Relaxed structures from a DFT study of the Te vacancy at the Cd core of the 30° Shockley partial in CdTe (F-43m)

They can include metastable forms and reference structures, such as a clean host or a free molecule. Learned potentials proposed many of the starting structures, and made any amorphous part.

The defect in the dipole's cell (Cd288Te287, charge -2), relaxed in r2SCAN:
575
Lattice="24.8616 -22.7179 1.0841 23.4425 22.7179 -1.3517 0 0 18.5481" pbc="T T T"
Cd 33.192 11.854 -0.661
Te 30.524 10.879 -0.552
Cd 17.076 11.787 -0.574
Te 17.104 14.65 -0.586
Te 27.898 7.093 -0.453
Cd 22.493 8.013 -0.453
Cd 30.569 8.044 -0.532
Te 22.472 10.862 -0.501
Cd 25.153 11.813 -0.496
Te 25.158 14.655 -0.479
Cd 19.792 15.604 -0.502
Cd 27.841 15.618 -0.514
Cd 27.995 4.255 -0.359
Te 19.833 18.452 -0.441
Te 27.878 18.453 -0.432
Cd 22.532 19.404 -0.395
Te 30.951 -0.484 -0.136
Cd 17.452 0.379 -0.054
Cd 25.547 0.48 -0.132
Te 20.362 -4.239 0.127
Cd 23.024 -3.298 0.057
Cd 31.119 -3.318 0.088
Te 36.59 -4.19 0.177
Te 17.765 -8.029 0.347
Cd 36.592 -7.055 0.31
Cd 15.041 -3.244 0.344
Cd 12.415 -7.079 0.616
Cd 39.251 -3.276 0.614
Te 9.737 -8.043 0.733
Te 12.396 -4.279 0.69
Cd 7.122 -3.283 0.844
Te 47.51 -0.471 0.824
Cd 44.833 0.487 0.82
Te 39.622 -0.458 0.867
Te 7.206 -0.448 0.958
Cd 4.563 0.502 1.066
Te 4.858 3.335 1.322
Cd 7.58 4.254 1.335
Cd 39.963 4.392 1.319
Te 7.649 7.108 1.439
Te 39.915 7.204 1.429
Cd 37.242 0.722 1.531
Te 13.116 3.184 1.617
Te 37.267 3.491 1.627
Cd 10.365 7.986 1.55
Cd 34.583 8.063 1.596
Te 34.542 10.892 1.636
Cd 13.061 11.804 1.633
Te 15.761 7.042 1.729
Cd 15.777 4.173 1.784
Cd 32.006 4.258 1.838
Te 31.923 7.093 1.78
Cd 18.44 7.989 1.811
Te 18.435 10.848 1.751
Te 26.501 10.874 1.823
Cd 21.116 11.799 1.813
Cd 29.179 11.83 1.769
Te 21.134 14.649 1.817
Te 29.172 14.665 1.8
Cd 23.82 15.601 1.843
Te 21.278 3.312 1.936
Te 23.863 7.091 1.874
Cd 26.54 8.033 1.862
Te 23.866 18.443 1.916
Cd 26.554 19.41 1.894
Cd 13.586 0.311 1.99
Te 29.349 3.301 1.968
Cd 23.95 4.248 1.973
Te 26.92 -0.469 2.191
Te 34.855 -0.494 2.183
Cd 21.526 0.481 2.18
Cd 29.591 0.475 2.168
Te 18.883 -0.475 2.26
Cd 24.372 -18.443 2.439
Te 32.501 -4.253 2.43
Te 24.391 -4.238 2.381
Cd 27.065 -3.305 2.369
Te 21.7 -19.406 2.508
Te 24.469 -15.601 2.532
Cd 27.151 -14.653 2.503
Te 27.177 -11.807 2.524
Cd 29.863 -10.874 2.538
Te 21.786 -8.013 2.544
Te 29.853 -8.027 2.491
Cd 24.458 -7.074 2.483
Cd 32.541 -7.104 2.543
Cd 19.01 -3.302 2.453
Cd 35.199 -3.33 2.48
Cd 19.156 -14.61 2.633
Te 35.24 -11.864 2.615
Cd 21.818 -10.845 2.572
Te 37.935 -8.046 2.641
Te 16.371 -4.281 2.627
Te 19.144 -11.784 2.674
Cd 16.418 -7.095 2.675
Cd 40.628 -7.13 2.825
Cd 13.769 -10.86 2.857
Te 13.751 -8.044 2.917
Te 40.685 -4.278 2.869
Cd 11.114 -3.279 3.035
Cd 43.386 -3.321 2.986
Cd 8.408 -7.083 3.059
Te 8.428 -4.26 3.146
Te 43.588 -0.483 3.201
Cd 40.962 0.545 3.176
Te 11.173 -0.472 3.328
Cd 8.555 0.528 3.264
Te 3.23 -0.465 3.382
Cd 0.573 0.491 3.413
Te 8.936 3.34 3.663
Te 41.171 3.34 3.653
Cd 38.586 8.113 3.767
Cd 11.707 4.176 3.864
Te 11.694 7.045 3.893
Te 35.91 7.182 3.944
Cd 35.905 4.37 3.967
Cd 14.392 7.958 4.043
Te 14.399 10.83 3.964
Cd 33.198 11.84 3.962
Te 17.216 3.287 4.147
Te 19.817 7.078 4.145
Cd 30.572 8.042 4.1
Te 22.469 10.868 4.138
Te 30.525 10.876 4.079
Cd 17.082 11.772 4.071
Cd 25.152 11.816 4.143
Te 17.113 14.627 4.057
Cd 19.799 15.579 4.145
Cd 27.839 15.619 4.125
Te 33.309 3.315 4.205
Cd 19.889 4.228 4.244
Te 27.902 7.089 4.179
Cd 22.496 8.021 4.188
Te 25.155 14.658 4.162
Te 19.856 18.425 4.217
Te 27.872 18.455 4.206
Te 25.327 3.309 4.302
Cd 27.994 4.251 4.28
Cd 22.547 19.388 4.252
Te 14.9 -0.5 4.499
Te 22.902 -0.463 4.506
Te 30.904 -0.493 4.527
Cd 25.565 0.478 4.504
Cd 33.539 0.508 4.516
Cd 17.525 0.473 4.581
Cd 28.39 -18.444 4.732
Te 28.428 -4.25 4.699
Cd 23.032 -3.296 4.696
Cd 31.114 -3.331 4.732
Te 25.695 -19.395 4.755
Cd 20.406 -18.44 4.837
Te 28.485 -15.597 4.818
Cd 31.184 -14.669 4.848
Cd 25.829 -10.864 4.841
Te 25.808 -8.023 4.804
Cd 28.488 -7.092 4.801
Te 20.375 -4.247 4.77
Te 36.62 -4.201 4.833
Te 20.464 -15.601 4.94
Cd 23.138 -14.647 4.854
Te 23.151 -11.807 4.887
Te 31.211 -11.816 4.859
Cd 33.911 -10.906 4.936
Te 33.913 -8.042 4.869
Cd 20.433 -7.075 4.867
Cd 36.595 -7.071 4.946
Cd 15.023 -3.282 4.944
Cd 17.797 -10.857 5.004
Te 17.77 -8.035 4.99
Te 15.119 -11.784 5.169
Cd 39.337 -3.351 5.197
Cd 12.414 -7.092 5.252
Te 12.39 -4.282 5.347
Te 9.736 -8.052 5.364
Cd 7.119 -3.288 5.474
Te 39.624 -0.5 5.486
Te 47.579 -0.488 5.481
Cd 44.933 0.49 5.529
Te 7.213 -0.451 5.589
Cd 4.565 0.499 5.722
Cd 12.486 0.304 5.827
Te 4.863 3.332 5.965
Cd 7.592 4.244 5.995
Cd 39.959 4.353 6.019
Te 7.651 7.099 6.087
Te 39.926 7.17 6.069
Te 13.03 3.17 6.183
Cd 10.372 7.961 6.233
Te 37.262 3.486 6.304
Cd 34.564 8.095 6.282
Te 34.537 10.918 6.283
Cd 13.055 11.797 6.27
Cd 37.314 0.718 6.376
Cd 15.743 4.079 6.44
Te 15.736 6.976 6.371
Te 31.911 7.107 6.428
Te 18.429 10.818 6.395
Cd 29.181 11.822 6.404
Te 29.169 14.656 6.434
Cd 31.976 4.277 6.527
Te 23.869 7.089 6.509
Cd 18.409 7.955 6.454
Cd 26.546 8.029 6.498
Te 26.502 10.869 6.458
Cd 21.107 11.786 6.458
Te 21.132 14.638 6.472
Cd 23.817 15.596 6.488
Cd 26.556 19.407 6.54
Te 21.288 3.311 6.58
Te 29.333 3.294 6.615
Cd 23.96 4.246 6.614
Te 23.866 18.439 6.573
Te 26.914 -0.472 6.843
Cd 21.54 0.479 6.813
Te 18.896 -0.468 6.891
Te 34.889 -0.497 6.862
Cd 29.584 0.467 6.859
Te 24.391 -4.242 7.022
Cd 27.065 -3.308 7.011
Cd 24.374 -18.444 7.083
Cd 27.147 -14.654 7.137
Te 29.848 -8.028 7.126
Cd 24.455 -7.078 7.121
Te 32.493 -4.256 7.069
Cd 35.192 -3.354 7.127
Cd 18.996 -3.298 7.073
Te 21.695 -19.402 7.164
Te 24.464 -15.603 7.168
Te 27.172 -11.809 7.16
Cd 21.816 -10.852 7.211
Cd 29.858 -10.875 7.171
Te 21.784 -8.02 7.186
Cd 32.537 -7.107 7.173
Cd 19.165 -14.627 7.273
Te 35.238 -11.883 7.266
Te 19.144 -11.8 7.313
Te 37.928 -8.056 7.283
Cd 16.418 -7.077 7.306
Te 16.359 -4.268 7.258
Cd 13.771 -10.854 7.5
Cd 40.624 -7.151 7.456
Te 40.686 -4.302 7.513
Te 13.754 -8.038 7.557
Cd 43.381 -3.351 7.626
Cd 8.405 -7.091 7.691
Cd 11.073 -3.223 7.663
Te 8.413 -4.269 7.78
Te 43.62 -0.515 7.845
Cd 41.013 0.502 7.837
Cd 8.623 0.422 7.902
Te 3.219 -0.467 8.037
Cd 0.554 0.482 8.113
Te 11.217 -0.489 8.151
Te 8.92 3.278 8.311
Te 41.175 3.314 8.33
Cd 38.59 8.098 8.407
Cd 11.694 4.034 8.522
Te 11.704 6.95 8.546
Te 35.914 7.17 8.591
Te 14.392 10.82 8.6
Cd 33.187 11.855 8.609
Cd 35.919 4.352 8.686
Cd 14.373 7.947 8.668
Te 30.521 10.877 8.721
Cd 17.079 11.756 8.708
Te 17.115 14.614 8.688
Te 17.204 3.238 8.79
Te 19.813 7.068 8.781
Te 27.897 7.088 8.821
Cd 22.493 8.011 8.821
Cd 30.566 8.043 8.757
Te 22.472 10.859 8.777
Cd 25.154 11.809 8.779
Te 25.16 14.651 8.801
Cd 19.795 15.589 8.794
Cd 27.843 15.614 8.761
Te 27.88 18.449 8.846
Te 25.329 3.307 8.946
Te 33.307 3.318 8.855
Cd 19.861 4.214 8.873
Cd 27.998 4.251 8.936
Te 19.836 18.438 8.883
Cd 22.533 19.397 8.898
Te 14.862 -0.548 8.964
Te 22.897 -0.464 9.15
Te 30.971 -0.478 9.182
Cd 17.45 0.379 9.217
Cd 25.561 0.476 9.157
Cd 33.637 0.526 9.243
Te 28.436 -4.245 9.338
Cd 23.025 -3.298 9.334
Te 25.686 -19.401 9.403
Cd 28.383 -18.449 9.37
Te 25.811 -8.023 9.441
Cd 28.49 -7.087 9.439
Te 20.363 -4.24 9.401
Cd 31.12 -3.317 9.383
Cd 20.389 -18.442 9.503
Te 28.474 -15.602 9.455
Cd 31.169 -14.669 9.482
Cd 23.142 -14.649 9.496
Te 23.153 -11.81 9.525
Te 31.201 -11.816 9.495
Cd 25.83 -10.864 9.48
Te 33.9 -8.041 9.504
Cd 20.428 -7.069 9.505
Te 36.604 -4.221 9.467
Te 20.469 -15.605 9.584
Cd 17.796 -10.856 9.638
Cd 33.898 -10.899 9.566
Te 17.766 -8.033 9.622
Cd 36.582 -7.079 9.586
Cd 15.04 -3.242 9.616
Te 15.122 -11.796 9.802
Cd 39.295 -3.219 9.752
Te 39.271 -0.419 9.84
Cd 12.412 -7.077 9.89
Te 9.735 -8.042 10.002
Te 12.394 -4.278 9.962
Cd 7.124 -3.286 10.118
Te 7.208 -0.45 10.24
Te 47.479 -0.477 10.155
Cd 44.791 0.464 10.274
Cd 4.566 0.498 10.364
Te 4.858 3.332 10.604
Cd 7.581 4.252 10.611
Cd 39.858 4.323 10.701
Te 7.647 7.106 10.715
Te 39.923 7.15 10.704
Cd 10.365 7.982 10.825
Te 13.117 3.185 10.89
Te 37.245 3.321 10.938
Cd 34.562 8.1 10.917
Te 34.535 10.923 10.918
Cd 13.06 11.802 10.908
Te 15.761 7.043 11.005
Te 18.435 10.849 11.042
Cd 29.181 11.829 11.044
Cd 15.779 4.175 11.057
Te 23.864 7.089 11.147
Te 31.916 7.093 11.068
Cd 18.44 7.99 11.093
Cd 26.541 8.03 11.138
Te 26.504 10.871 11.097
Cd 21.118 11.795 11.093
Te 21.138 14.644 11.11
Te 29.176 14.663 11.073
Cd 23.824 15.6 11.124
Te 21.277 3.312 11.211
Cd 23.95 4.247 11.248
Cd 32.011 4.255 11.213
Te 23.871 18.441 11.205
Cd 26.56 19.408 11.173
Cd 13.59 0.313 11.263
Te 29.35 3.297 11.26
Cd 21.524 0.482 11.449
Te 18.882 -0.475 11.531
Te 26.939 -0.467 11.48
Cd 29.62 0.47 11.499
Cd 27.069 -3.302 11.648
Te 35.004 -0.436 11.562
Cd 24.363 -18.452 11.732
Te 24.395 -4.24 11.656
Te 32.499 -4.249 11.713
Cd 19.01 -3.301 11.726
Cd 35.176 -3.264 11.714
Te 21.685 -19.424 11.818
Te 24.459 -15.609 11.811
Cd 27.142 -14.657 11.778
Te 27.17 -11.811 11.799
Cd 21.814 -10.853 11.847
Cd 29.856 -10.875 11.811
Te 21.787 -8.019 11.818
Te 29.847 -8.027 11.764
Cd 24.458 -7.076 11.759
Cd 32.533 -7.098 11.809
Cd 19.151 -14.631 11.911
Te 35.239 -11.868 11.89
Te 19.142 -11.802 11.947
Te 37.925 -8.046 11.924
Cd 16.418 -7.092 11.947
Te 16.371 -4.279 11.899
Cd 13.772 -10.857 12.13
Cd 40.625 -7.137 12.062
Te 40.671 -4.265 12.062
Te 13.752 -8.04 12.189
Cd 37.574 0.665 12.152
Cd 8.411 -7.083 12.331
Cd 11.117 -3.278 12.308
Cd 43.37 -3.268 12.278
Cd 40.507 0.535 12.323
Te 8.433 -4.26 12.418
Te 43.243 -0.436 12.512
Cd 8.565 0.532 12.538
Te 11.18 -0.471 12.602
Te 3.213 -0.466 12.673
Cd 0.553 0.483 12.732
Te 8.943 3.344 12.937
Te 41.152 3.294 12.988
Cd 38.585 8.108 13.026
Cd 11.713 4.181 13.139
Te 11.699 7.05 13.168
Te 35.913 7.189 13.223
Te 14.402 10.841 13.241
Cd 33.192 11.855 13.249
Cd 36.01 4.375 13.255
Cd 14.396 7.966 13.319
Cd 17.077 11.807 13.349
Te 17.091 14.671 13.334
Te 17.216 3.289 13.42
Te 19.819 7.08 13.423
Cd 30.57 8.049 13.384
Te 22.475 10.865 13.415
Te 30.523 10.883 13.357
Cd 25.157 11.813 13.417
Te 25.164 14.654 13.438
Cd 19.786 15.599 13.419
Cd 27.846 15.617 13.399
Te 33.381 3.284 13.495
Cd 19.888 4.231 13.519
Te 27.899 7.091 13.456
Cd 22.499 8.018 13.463
Te 19.84 18.451 13.49
Te 27.883 18.453 13.48
Cd 22.538 19.412 13.522
Te 25.325 3.311 13.577
Cd 27.994 4.252 13.565
Te 14.903 -0.498 13.772
Te 22.894 -0.465 13.776
Te 30.997 -0.458 13.832
Cd 25.554 0.48 13.772
Cd 17.528 0.476 13.853
Te 25.693 -19.401 14.041
Cd 28.387 -18.444 14.011
Te 20.376 -4.247 14.043
Te 28.442 -4.239 13.974
Cd 23.034 -3.297 13.969
Cd 31.122 -3.291 14.019
Cd 33.704 0.448 13.952
Cd 20.365 -18.448 14.139
Te 28.48 -15.598 14.093
Cd 31.178 -14.673 14.122
Cd 23.128 -14.649 14.133
Te 31.202 -11.82 14.133
Cd 25.828 -10.861 14.117
Te 33.883 -8.059 14.142
Te 25.814 -8.019 14.079
Cd 20.434 -7.075 14.139
Cd 28.494 -7.08 14.079
Te 36.499 -4.216 14.128
Te 20.457 -15.607 14.22
Te 23.151 -11.808 14.162
Cd 33.902 -10.922 14.21
Cd 36.549 -7.093 14.223
Cd 15.026 -3.279 14.218
Cd 17.799 -10.855 14.272
Te 17.772 -8.033 14.26
Te 15.124 -11.786 14.434
Cd 39.248 -3.9 14.423
Cd 12.417 -7.088 14.525
Te 9.736 -8.039 14.642
Te 12.392 -4.279 14.621
Cd 7.128 -3.288 14.748
Te 47.437 -0.462 14.744
Cd 44.742 0.481 14.816
Cd 38.726 0.646 14.751
Te 7.224 -0.451 14.861
Cd 4.581 0.502 14.99
Cd 12.491 0.306 15.101
Te 4.873 3.335 15.236
Cd 7.6 4.251 15.268
Te 39.925 7.19 15.334
Cd 39.869 4.373 15.354
Te 7.657 7.106 15.359
Te 13.034 3.174 15.458
Te 37.306 3.225 15.472
Cd 10.378 7.971 15.508
Cd 13.062 11.819 15.545
Te 15.739 6.982 15.645
Cd 34.566 8.1 15.55
Te 34.538 10.923 15.56
Cd 15.746 4.084 15.715
Te 31.915 7.102 15.698
Cd 18.408 7.97 15.727
Te 18.427 10.836 15.666
Te 26.505 10.871 15.735
Cd 21.108 11.792 15.728
Cd 29.182 11.826 15.682
Te 21.131 14.645 15.732
Te 29.173 14.66 15.712
Cd 32.017 4.263 15.766
Te 23.869 7.09 15.785
Cd 26.546 8.032 15.772
Cd 23.818 15.603 15.754
Te 23.867 18.446 15.831
Cd 26.559 19.411 15.806
Te 21.285 3.311 15.853
Te 29.352 3.305 15.885
Cd 23.956 4.247 15.886
Te 26.902 -0.47 16.107
Te 35.351 -0.325 16.139
Cd 21.535 0.479 16.083
Cd 29.567 0.473 16.095
Te 18.892 -0.468 16.164
Te 24.394 -4.238 16.295
Te 32.525 -4.224 16.34
Cd 18.996 -3.298 16.346
Cd 27.068 -3.304 16.282
Te 21.68 -19.409 16.447
Cd 24.353 -18.443 16.357
Te 24.463 -15.6 16.443
Cd 27.145 -14.648 16.411
Te 27.177 -11.802 16.434
Cd 29.862 -10.861 16.446
Te 29.863 -8.013 16.401
Cd 24.459 -7.074 16.395
Cd 35.151 -3.102 16.425
Cd 19.158 -14.614 16.547
Te 35.247 -11.872 16.54
Cd 21.818 -10.845 16.484
Te 21.787 -8.013 16.459
Cd 32.552 -7.075 16.453
Te 16.359 -4.267 16.532
Te 19.146 -11.786 16.584
Te 37.936 -8.028 16.552
Cd 16.419 -7.077 16.577
Cd 40.625 -7.076 16.743
Cd 40.552 0.494 16.749
Cd 13.773 -10.853 16.763
Te 13.755 -8.036 16.828
Te 40.658 -4.194 16.805
Cd 11.078 -3.221 16.939
Cd 43.406 -3.223 16.874
Cd 8.407 -7.086 16.972
Te 8.418 -4.266 17.058
Te 43.339 -0.41 17.106
Cd 8.63 0.426 17.175
Te 3.21 -0.462 17.286
Cd 0.542 0.485 17.319
Te 11.223 -0.486 17.426
Te 8.925 3.282 17.585
Te 41.196 3.303 17.6
Cd 35.984 4.269 17.745
Cd 38.577 8.111 17.655
Cd 11.697 4.039 17.796
Te 11.707 6.956 17.82
Te 35.927 7.11 17.825
Cd 14.377 7.955 17.941
Te 14.396 10.83 17.871
Te 19.814 7.069 18.05
Te 17.204 3.238 18.065
Te 33.348 3.285 18.089
Cd 19.86 4.215 18.147
Te 14.864 -0.55 18.242
Cd 33.626 0.437 18.226
Te 25.327 3.311 18.217
Te 22.888 -0.464 18.421
Cd 28.386 -18.443 18.635
Te 28.436 -4.245 18.611
Te 25.693 -19.4 18.661
Te 28.48 -15.596 18.725
Te 25.815 -8.016 18.716
Cd 28.496 -7.085 18.713
Cd 20.363 -18.4 18.765
Cd 31.174 -14.661 18.753
Cd 23.15 -14.632 18.769
Te 23.159 -11.795 18.799
Te 31.208 -11.808 18.767
Cd 25.837 -10.856 18.754
Cd 33.904 -10.887 18.839
Te 33.912 -8.027 18.779
Cd 20.427 -7.067 18.777
Te 20.476 -15.569 18.857
Cd 17.794 -10.853 18.909
Te 15.116 -11.785 19.073
